Computed values

When an O atom (bonded to H and C, and to Mg of the surface; donating an H bond to O) of intact adsorbed EtOH on clean MgO(100) surface (surface coverage 0.71 nm⁻²) is calculated with HSE06 ΔSCF on r2SCAN+rVV10 geometries, the core-level O 1s binding energy (from the vacuum level of the adsorbate-free surface, calibrated to one measured line) is 537.30 eV and the core-level O 1s binding-energy shift (relative to the substrate's own line) is 3.60 eV. We ran rev-vdW-DF2 on r2SCAN+rVV10 geometries on unsupported defect-free monolayer hexagonal BN carrying a single phosphorus atom (remark: barely checked against measurements) and found that its binding energy (at its deepest site, against the free atom, positive if bound) is 0.16 eV. We ran hybrid DFT (HSE06) on Ta on Hf's site in HfO2 [Pca21] (net spin 0 μB at charge +1 and 1 μB at charge 0) and found that its mass-weighted displacement ΔQ between the charge states (+1/0) is 1.57 amu^½ Å and its largest displacement of an atom between the charge states (+1/0) is 0.12 Å. When the Si-C pair (Si_Zr–C_O) in monoclinic zirconium dioxide (charge +2, on the O site with 3 Zr at 2.05 to 2.16 Å, atom: Zr with 6 O at 2.04 to 2.29 Å and 1 C at 2.44 Å, 2.2 Å from the defect) is calculated with r2SCAN ΔSCF (remark: such values missed their lab check, which had only other elements), the core-level Zr 3d binding-energy shift (relative to the perfect crystal) is -0.18 eV, the initial-state part of the Zr 3d shift (relative to the perfect crystal) is 0.07 eV and the final-state (screening) part of the Zr 3d shift (relative to the perfect crystal) is -0.25 eV. We ran HSE06 (relaxed in HSE06) on N on O's site in amorphous In-Zn oxide (In:Zn = 1:2) (at an O site originally bonded to Zn at 1.95 Å, Zn at 2.03 Å, In at 2.12 Å, In at 2.51 Å) (remark: a learned potential made the glass; not checked against measurements, and a related check on crystals missed; one site in one model; includes a lasting rearrangement of the glass) and found that its effective correlation energy U is 0.14 eV. We ran a collision-limit estimate on PBE0-D3(BJ) with Lindemann falloff on the gas-phase reaction NiO → Ni + O (remark: not checked against measurements; a ground state's spin is unsure) and found that its log10 of an upper bound on the rate constant in s⁻¹ (300 °C, in 100 Pa of N2) is -24.3. When the N-Al pair (N_O–Al_Zn) in InGaZnO4 (IGZO) [P2/m] (Ga and Zn ordered in rows, charge +1, spin 1/2, on the O site with 2 Ga and 2 Zn at a mean 2.03 Å, about Cs symmetry, nucleus: Zn with 4 O at 1.93 to 2.03 Å, 2.55 Å from the atom with the most spin) is calculated with PBEsol on HSE06 geometries, the quadrupole coupling eQVzz/h of ⁶⁷Zn is 8.82 MHz and the net spin on the atom (in its Voronoi cell) is 0.027 electrons. When the Σ25(710)[001] symmetric tilt GB in bcc W is calculated with DFT (r2SCAN), the radius of the largest interstitial hole, to the nearest nucleus is 2.37 Å. We ran r2SCAN+rVV10//rev-vdW-DF2 on CHNH* → CNH* + H* on the Si-terminated NbSi2(10-12) surface (remark: not checked against measurements) and found that its reaction energy (each species adsorbed separately) is -0.21 eV. When the reaction Ru(PhEt)(Et-chd·H)* + H2 → RuH(PhEt)* + Et-chd·H2 on amorphous SiO2 with 4.1 OH per nm², carrying the product of O-H* + Ru(PhEt)(Et-chd) → O-Ru(PhEt)(Et-chd·H)* (1.45 nm² cell, gas at 10 Pa) is calculated with transition-state theory on rev-vdW-DF2//r2SCAN+rVV10 (remark: not checked against measurements; one patch of a glass that a learned potential made; the precursor's own reaction is doubtful; the slab has a lower form), the Arrhenius activation energy of desorption of the gaseous product (250 °C) is 0.59 eV and the log10 of the rate constant of desorption of the gaseous product in s⁻¹ (250 °C) is 11.8. We ran r2SCAN+rVV10 with spin–orbit coupling on Ni_Se defect in a free-standing 2H-WSe2 monolayer (remark: such values missed their lab check) and found that its transition level above valence band (0/-1) is 1.35 eV, its transition level below conduction band (0/-1) is 0.06 eV and its transition level relative to the vacuum level (0/-1) is -3.74 eV. When the TaN(10-11) surface reaction Ta(NH)I* → TaNI* + H* (ε phase, N-terminated slab) is calculated with rev-vdW-DF2, the N-H distance in the transition state (breaking bond) is 1.30 Å, the magnitude of the transition state's imaginary frequency (rigid slab) is 1263 cm-1, the net Bader charge on the adsorbate in the transition state is 0.06 e and the zero-point correction to the forward barrier is -0.15 eV. We ran B2GP-PLYP-D3(BJ)//ωB97X-D3(BJ) on gaseous FeO2 (name: iron dioxide) (remark: the triplet is spin-contaminated, so the true gap may differ much; a ground state's spin is unsure) and found that its electronic energy of the triplet relative to the quintet is 1.38 eV. We ran ωB97M-V/SMD//B3LYP-D4 on the second saddle point along the reaction path for Si–N bond rupture by HF in water-solvated Si(OH)3-NHSi(CH3)3 (cluster model for SiCN) (3 further explicit waters, etchant at 1 mol/L, associative path; at this point: Si-N breaks) and found that its Si-N Wiberg bond order (bond to the leaving group) is 0.13, its intrinsic atomic orbital charge on the central Si is 1.97 e and its intrinsic atomic orbital charge on the leaving N is -0.98 e. We ran r2SCAN+rVV10//rev-vdW-DF2 on the step RuCl2* + H* → RuCl* + HCl* on RuAl(100) with Al termination (remark: this method puts whole depositions too far uphill) and found that its reaction energy (each species adsorbed separately) is 1.38 eV. We ran transition-state theory on optB88-vdW//r2SCAN+rVV10 on the reaction APTES → C9H22NO3Si* + H* (by N-H scission; APTES = (3-aminopropyl)triethoxysilane) on a-Al2O3 with an OH site density of 7.2 sites/nm² (in-plane cell area 1.11 nm², pressure of the gas 10 Pa) (remark: r2SCAN+rVV10 missed its lab check on sticking probabilities; crowded by its periodic images; one patch of a glass that a learned potential made; the product can fall back, so it assumes a further step that takes 1 s; the slab has a lower form; with estimated vibrations) and found that its log10 of the net rate per site in s⁻¹, ignoring competing reactions (150 °C) is -14.5, its log10 of the net rate per site in s⁻¹, ignoring competing reactions (250 °C) is -12.0, its log10 of the net rate per site in s⁻¹, ignoring competing reactions (350 °C) is -10.2 and its log10 of the net rate per site in s⁻¹, ignoring competing reactions (450 °C) is -9.8. When an O atom (bonded to 3 In; 2.01 Å from the defect) at interstitial H (charge +1; as a hydroxyl; nearest metals In at 2.4 Å, In at 2.5 Å, In at 2.6 Å, In at 2.8 Å and In at 3.3 Å) in amorphous InZnO_x (In/Zn = 5/1) is calculated with HSE06 on r2SCAN geometries (remark: such values missed their lab check; a learned potential made the glass), the quadrupole coupling C_Q of ¹⁷O is -2.28 MHz. When Ir(EtCp)(cod) adsorbed on Ir(111) precovered with 5.6 NH per nm² (1.61 nm² cell, cod: 1,5-cyclooctadiene) is calculated with r2SCAN+rVV10//rev-vdW-DF2 (remark: the same calculation in rev-vdW-DF2 missed its lab check on clean surfaces; the layer has a lower arrangement that the search missed; the search may have missed a lower arrangement of the layer), the adsorption energy (negative if bound) is -1.41 eV. When gaseous La(SH)3 (name: tris(sulfanyl)lanthanum) is calculated with binary-encounter-Bethe (BEB) theory on Hartree-Fock orbitals with an ωB97M-V threshold (remark: not checked against measurements; Hartree-Fock's electronic state may differ from DFT's), the peak total electron-impact ionization cross section is 17.4 Å² and the electron energy at the peak of the ionization cross section is 60 eV. When the gas-phase dissociation InMe(OAc) → In(OAc) + CH3 is calculated with CCSD(T)//ωB97X-D3(BJ) (remark: not checked against measurements), the bond dissociation energy at 0 K is 0.68 eV. When CoH* → Co* + H* on Co(0001) is calculated with rev-vdW-DF2 (remark: the saddle is mainly another motion than the bond's breaking), the Co-H distance in the transition state (breaking bond) is 1.73 Å, the magnitude of the transition state's imaginary frequency (rigid slab) is 254 cm-1, the net Bader charge on the adsorbate in the transition state is -0.08 e and the zero-point correction to the forward barrier is -0.02 eV. We ran harmonic transition-state theory on optB88-vdW//rev-vdW-DF2 on the reaction Ru(chd)(CO)3* + O* → Ru(chd)(CO)2* + CO2* on Ru(0001) (chd: 1,3-cyclohexadiene) (remark: the same calculation in rev-vdW-DF2 missed its lab check on barriers; only an estimate, as no saddle converged) and found that its log10 of the forward rate constant in s⁻¹ (200 °C, per site at unit coverages) is -0.3, its log10 of the forward rate constant in s⁻¹ (300 °C, per site at unit coverages) is 2.4, its log10 of the forward rate constant in s⁻¹ (400 °C, per site at unit coverages) is 4.3 and its log10 of the backward rate constant in s⁻¹ (300 °C, per site at unit coverages) is 8.8. When the C-Al pair (C_i–Al_Si) in Si (silicon) (charge -1, Cs symmetry, local vibrational mode: the 2nd highest of 3) is calculated with PBEsol at r2SCAN's lattice, the harmonic wavenumber (64-site cell, one k-point) is 732 cm-1. We ran transition-state theory on rev-vdW-DF2//r2SCAN+rVV10 on the reaction SiH3CH3(g) → SiH2CH3* + H* (dissociative adsorption; SiH2CH3 goes to the Ge atom and H to the Si atom) at two neighbouring rebonded atoms at a step's foot (bare Si and bare Ge) on otherwise H-terminated Si(001)-(2×1) with rebonded SB steps (A = 4.73 nm² per surface cell) (remark: r2SCAN+rVV10 missed its lab check on barriers) and found that its log10 of the rate constant of crossing the barrier in s⁻¹ (from the adsorbed state, 1000 °C) is 11.4. We ran PBEsol ΔSCF on r2SCAN+rVV10 geometries on an N atom (bonded to 2 C, and to Si of the surface) of intact adsorbed pyridine on pristine (0001) facet of β-phase Si3N4 (surface coverage 0.67 nm⁻²) (remark: not checked against measurements; the surface is metastable, as it has a lower form) and found that its core-level N 1s binding-energy shift (relative to N bonded to 2 C in gaseous pyridine) is -0.84 eV. We ran rev-vdW-DF2 on interstitial Si inside the layer in free-standing monolayer MoSi2N4 (remark: the same atoms are lower as another defect; such values missed their lab check) and found that its transition level above valence band (+1/0) is 0.26 eV, its transition level below conduction band (+1/0) is 1.50 eV, its transition level relative to the vacuum level (+1/0) is -5.32 eV, its transition level above valence band (0/-1) is 1.83 eV, its transition level below conduction band (0/-1) is -0.07 eV and its transition level relative to the vacuum level (0/-1) is -3.75 eV. When the reaction Hf-O + HF → Hf-F + H-O of one molecule with one Hf-O bond in vitreous HfAl2O5 (a single typical 2.29 Å bond between the attacked Hf (bound to 7 O) and the leaving O (bound to 3 Hf, angles to the bond 94° and 103°)) is calculated with r2SCAN on r2SCAN+rVV10 geometries (remark: the same calculation in r2SCAN+rVV10 missed its lab check on reaction energies; a learned potential made the glass; other bonds change too; the search is unsure in glasses with a metal; the molecule falls apart with no barrier), the reaction energy (from the free gas and the empty glass, negative if favourable) is -0.55 eV. We ran r2SCAN+rVV10//rev-vdW-DF2 on the reaction Al(N(CH3)2)Cl* → AlCl* + N(CH3)2* on Al/Ir-terminated IrAl(110) (remark: the same calculation in rev-vdW-DF2 missed its lab check) and found that its activation barrier from the adsorbed reactant is 0.77 eV. We ran LAK on r2SCAN geometries on an O atom (neighbours Ga at 1.90 Å (which has 4 O), Ga at 1.91 Å (3 O), Ga at 1.94 Å (4 O); 2.68 Å from the defect) at an O vacancy holding one H (charge 0; as H on metal; the missing O was bonded to 2 Ga and 1 Zn; nearest metals Zn at 1.9 Å, Ga at 2.0 Å, Ga at 2.5 Å, Ga at 2.7 Å and Ga at 3.2 Å) in amorphous GaZnO_x (Ga/Zn = 2/1) (remark: not checked against measurements; a learned potential made the glass; this form is never the stable one in HSE06) and found that its isotropic ¹⁷O hyperfine coupling is -73.0 MHz, its principal ¹⁷O hyperfine value (smallest in size) is -59.0 MHz, its principal ¹⁷O hyperfine value (middle in size) is -59.0 MHz and its principal ¹⁷O hyperfine value (largest in size) is -100 MHz. We ran RPBE + defect scattering theory on a vanadium-on-Ti substitution in TiSi2 (titanium disilicide) [Fddd] (cell axes in order of increasing length a, b, c) (remark: not checked against measurements) and found that its residual resistivity in the dilute limit (averaged over directions) is 2.80 μΩ cm per at.%. We ran RPBE on a regular Si-O bond near the interface of SiO2 on Si0.75Ge0.25(001) strained to Si (0.6 Å into the Si0.75Ge0.25 from interface 1, total charge 0, reaction: Si-O + H2O → Si-OH + H-O) (remark: one path at one site in one model; not checked against measurements) and found that its forward barrier is 1.54 eV. We ran LC-ωPBE-D3(BJ)/SMD//B3LYP-D4 on the aqueous reaction with reactants HF and GeF(GeH3)3 and products GeF2(GeH3)2 and GeH4 (undissociated solutes at 1 mol L⁻¹ in pure water, no explicit solvent molecules) (remark: checked against only a few measurements; the continuum hydrates HF too weakly) and found that its Gibbs energy of reaction at 25 °C is -34.6 kJ/mol.